Computed values

Task: estimate the r²SCAN+rVV10 result for the reaction Si-H* + TaCl5 → Si-TaCl4* + HCl (ligand exchange on a hydrogen-ended surface) on 2×1-reconstructed Si(100) surface with each dimer atom capped by a single hydrogen atom (calculated in a cell of 1.18 square nanometers) (remark: not checked against measurements).
Answer: activation barrier (from the adsorbed state) 1.36 eV, transition-state energy (relative to the separated reactants) 0.59 eV, reverse barrier (from the adsorbed products) 0.20 eV and overall barrier (largest rise from any state to a later one, desorption included) 1.36 eV

Q: What does ωB97M-V//r²SCAN+rVV10 give for the reaction O-H* + (O)2AlCl* → (O)3Al* + HCl (later ligand exchange; following O-H* + AlCl3 → O-AlCl2* + HCl and then O-H* + O-AlCl2* → (O)2AlCl* + HCl; the grafted Al is bonded to two O and one OH of the surface) on OH-covered a-SiO2 with 4.1 OH nm⁻² (cell cross-section 1.45 nm² parallel to the surface) (remark: r2SCAN+rVV10 missed its lab check on barriers; one patch of a glass that a learned potential made)?
A: The activation barrier is 1.06 eV, the reverse barrier (from the adsorbed products) is 0.03 eV and the overall barrier (largest rise from any state to a later one, desorption included) is 1.44 eV.